compound  case  theory  remark  result
CF<sub>4</sub> adsorbed on the bare (0001) facet of Ti  coverage 0.84 per nm², intact  r2SCAN+rVV10  this method missed its lab check; the program warned about an electronic state; the slab's magnetism is unchecked; the slab's magnetism is probably much exaggerated  adsorption energy, defined as E(adsorbate/surface) − E(surface) − E(free adsorbate) -0.16 eV
C<sub>2</sub>H<sub>5</sub>-precovered Ru(10-15) (5.9 C<sub>2</sub>H<sub>5</sub> per nm²) with adsorbed N<sub>2</sub>H<sub>4</sub>  1.35 nm² cell  rev-vdW-DF2  this method missed its lab check on clean surfaces; the layer has a lower arrangement that the search missed; the search may have missed a lower arrangement of the layer  energy of adsorption (negative = exothermic) -1.00 eV; change in adsorption energy relative to the clean surface (positive = weaker binding) 1.04 eV
iPrOH adsorbed on fluorinated rutile SnO2(110), with 4.7 terminal F and 4.7 bridging F per nm²  coverage 0.78 per nm², intact  HSE06-D3//r2SCAN+rVV10  not checked against measurements; depends on the slab's thickness  adsorption energy, defined as E(adsorbate/surface) − E(surface) − E(free adsorbate) -0.88 eV
phenol adsorbed on bare Si(100), with buckled dimers (p(2×2))  coverage 0.85 per nm², intact  RPBE-D3//r2SCAN+rVV10  the same calculation in r2SCAN+rVV10 missed its lab check  adsorption energy, defined as E(adsorbate/surface) − E(surface) − E(free adsorbate) -1.01 eV
WF<sub>6</sub> adsorbed on α-quartz SiO<sub>2</sub>(10-10) with 7.6 vicinal silanols per nm²  coverage 0.76 per nm², intact  RPBE-D3//r2SCAN+rVV10  the same calculation in r2SCAN+rVV10 missed its lab check  adsorption energy, defined as E(adsorbate/surface) − E(surface) − E(free adsorbate) -0.29 eV
N(CH<sub>3</sub>)<sub>2</sub>-precovered Mo(110) (4.5 N(CH<sub>3</sub>)<sub>2</sub> per nm²) with adsorbed HI  1.12 nm² cell  optB88-vdW//rev-vdW-DF2  the same calculation in rev-vdW-DF2 missed its lab check on clean surfaces; the layer rearranges into a higher form than its reference, and a lower one may exist  energy of adsorption (negative = exothermic) -0.50 eV
MgCp2 adsorbed on Si0.5Ge0.5(100), with OH on each dimer's Si and H on its Ge, on alternate sides of the row  coverage 0.82 per nm², intact  r2SCAN+rVV10  not checked against measurements; one random arrangement of the alloy  adsorption energy, defined as E(adsorbate/surface) − E(surface) − E(free adsorbate) -0.86 eV
atomic bromine adsorbed on the Si-terminated (112) surface of tetragonal WSi<sub>2</sub> with 14.5 preadsorbed silicon atoms per nm²  1.24 nm² cell  r2SCAN+rVV10//rev-vdW-DF2  the same calculation in rev-vdW-DF2 missed its lab check on clean surfaces; the search may have missed a lower arrangement of the layer  energy of adsorption (negative = exothermic) -3.45 eV; change in adsorption energy relative to the clean surface (positive = weaker binding) -0.03 eV